| Crystal | System | Theory | Remark | Initial-state contribution to the O 1s binding energy shift from the average over O atoms in the defect-free film [eV] | Initial-state O 1s core-level shift (CLS) from the same atom's binding energy in the pristine structure [eV] |
|---|---|---|---|---|---|
| melt-quenched amorphous InGaZnO₄ (quench rate 270 K/ps) | O atom (bonded to 3 Ga; 1.82 Å from the defect) at interstitial H (charge -1; as a hydroxyl; nearest metals Ga at 2.2 Å, Ga at 2.3 Å, Ga at 2.6 Å, Zn at 2.7 Å and Ga at 2.8 Å) | DFT-r2SCAN | not checked against measurements; a learned potential made the glass; metals trap two of the electrons, and in HSE06 such forms are almost never as stable as charge +1; includes a lasting rearrangement of the glass; without the cell's charged background, about 0.2 eV higher per unit of positive charge; with the core hole its sign may differ | 0.53 | 0.65 |